DFT results

1. triclinic C12H22O4 (space group P-1): r2SCAN + SOC spin splitting of the valence band 0.00 meV, valence-band linear Rashba/Dresselhaus spin-splitting coefficient 0.00 eV Å, spin splitting of the conduction band 0.00 meV, spin-splitting parameter α of the conduction band 0.00 eV Å
2. orthorhombic Hf3Ni2Zn9 intermetallic (space group Immm): r2SCAN average Bader charge of Hf 1.49 e, average Bader charge of Ni -0.62 e, average Bader charge of Zn -0.36 e
3. orthorhombic Ta2Ru5Rh intermetallic (space group Pbam): r2SCAN reflectance dip wavelength 540 nm, reflectance at the dip 52 %
4. trigonal NaTlCdCl6 (sodium thallium cadmium chloride) (space group P-31c): r2SCAN+rVV10 shifted to the HSE06 gap RI at 589 nm (polarization ⊥ c) 1.92, refractive index n in the crystallographic c direction at λ = 589 nm 1.90
5. orthorhombic BeInF3 (beryllium indium fluoride) (space group Pnma): r2SCAN hole effective mass along [001] 0.61 m_0, hole effective mass along a 2.4 m_0, effective mass of holes in the b direction 2.6 m_0
6. orthorhombic Zr2CoIr intermetallic (space group Amm2): r2SCAN Zr 4d projected DOS at the Fermi level (states/eV per Zr atom) 0.69, Co 3d projected DOS at the Fermi level (states/eV per Co atom) 0.51, Ir 5d projected DOS at the Fermi level (states/eV per Ir atom) 0.34
7. PtAuZn6 (space group R-3m): r2SCAN density of states at the Fermi level 0.21 per eV per atom
8. monoclinic Tl2CeBiSe4 (thallium cerium bismuth selenide) (space group P2/m): r2SCAN+rVV10 Bi–Se nearest-neighbor distance 2.96 angstrom, Ce–Se nearest-neighbor distance 2.97 angstrom, Tl–Se nearest-neighbor distance 3.28 angstrom